When Cd on Ge's site in diamond-cubic Ge (Fd-3m) (at the measured lattice, charge 0, spin 1, about C3v symmetry, nucleus: Ge with 3 Ge at 2.43 Å and 1 Cd at 2.51 Å, 4.17 Å from the atom with the most spin) is calculated with DFT-HSE06 (remark: probably depends on the cell's size; sensitive to the k-mesh; rough, as it's sensitive to the k-mesh; the isotropic part lacks core polarization), the isotropic hyperfine coupling A<sub>iso</sub> of the ⁷³Ge nucleus is 4.19 MHz and the ⁷³Ge anisotropic hf coupling A<sub>aniso</sub> (A∥ = A<sub>iso</sub> + 2A_aniso) is 0.18 MHz. We ran r2SCAN on HSE06 geometries on N on O's site next to N on O's site in α-quartz GeO2 (P3121) (charge +1, spin 1/2, about C1 symmetry, nucleus: Ge with 3 O at 1.72 to 1.74 Å and 1 N at 1.95 Å, 1.95 Å from the atom with the most spin) (remark: the isotropic part lacks core polarization) and found that its isotropic hyperfine coupling A<sub>iso</sub> of the ⁷³Ge nucleus is 10.4 MHz and its ⁷³Ge anisotropic hf coupling A<sub>aniso</sub> (A∥ = A<sub>iso</sub> + 2A_aniso) is 0.51 MHz.